First-principles data

compound, symmetry, system, theory, remark, result
Al3Zr, I4/mmm, "Al vacancy, the 4c Al site, D023 structure", PBEsol + dilute-defect thermodynamics, not checked against measurements, effective formation energy at low temperature (stoichiometric crystal) 1.75 eV
Si(001) 2×1 surface without co-adsorbates, -, "reaction GeH3* → GeH2* + H* (decomposition of an adsorbed fragment; the group's H moves to a surface Si atom that is three or more bonds from its site, and its Ge atom bonds to a surface Si atom that is two bonds from its site) at the two atoms of one dimer (Ge-GeH3 and Ge-H), lateral cell area of 2.36 nm²", RPBE//r2SCAN+rVV10, not checked against measurements; a bare dimer is flat rather than buckled in some state, "reaction energy -0.47 eV; reaction energy (to the product, at the best site found) -0.87 eV"
B20 RuSi, -, "hydrogen on the silicon site (HSi), chemical potentials referenced to the elemental phases", rev-vdW-DF2 with HSE06 band edges, an unsure finite-size correction; not checked against measurements, formation energy with Fermi level in mid gap 2.55 eV; most stable charge with Fermi level in mid gap -2 e
one Re atom on defect-free freestanding single-layer 1T-HfSe₂, -, -, RPBE on r2SCAN+rVV10 geometries, not checked against measurements, barrier to pass through the sheet from where it lands 1.14 eV